Simulation summary

According to r2SCAN, gamma-Ni₃₁Si₁₂ has a width of the hyperbolic frequency range of 0.00 eV.
According to r²SCAN+SOC, LaCoPdSi₂ (I4̄m2) has a MCA constant of 0.31 MJ/m³ and a MCA energy of 0.17 meV per magnetic atom.
According to GW (G₀W₀@r²SCAN), SrLaCuSe₂S (Cmcm) has a computed E_g of 2.30 eV.
At the r2SCAN level, Rb2TlNp2O7 (C2) shows a cell volume per atom of 17.7 Å³/atom.
According to r²SCAN with HSE06 band edges, a substitutional niobium impurity at the hafnium site (Nb(Hf)) in SrHfSi₃O₉ (P6̄c2) (at the allowed chemical potentials that minimize its formation energy) has a formation energy in the +1 charge state with the Fermi level at the valence band maximum of -3.66 eV, a formation energy in the 0 charge state with the Fermi level at the valence band maximum of 0.58 eV, a formation energy in the -1 charge state with the Fermi level at the valence band maximum of 6.03 eV and a formation energy in the -2 charge state with the Fermi level at the valence band maximum of 13.32 eV.
According to r²SCAN shifted to the HSE06 gap, SrRhSbO₆ (P312) has an index of refraction n for 589 nm light of 1.34.
At the r²SCAN with HSE06 band edges level, interstitial oxygen (Oᵢ) in Ba₂Nb₂O₇ (Cmc2₁) (at the allowed chemical potentials that minimize its formation energy) shows a formation energy in the +3 charge state with the Fermi level at the valence band maximum of -1.56 eV and a formation energy in the +1 charge state with the Fermi level at the valence band maximum of 1.01 eV.
At the r²SCAN+rVV10 level, Tl₂Au₂UTe₄ (C2/m) shows an Au-site V_zz of 6.06 ×10²¹ V/m², an Au quadrupolar asymmetry parameter η_Q of 0.16, an absolute value of the nuclear quadrupole coupling constant of gold of 80.2 MHz and a highest NQR transition frequency for Au of 40.3 MHz.